Calculated properties

## Ba3MnTaO7 in Aea2
r2SCAN results
largest local magnetic moment (spin contribution): 3.780 μ_B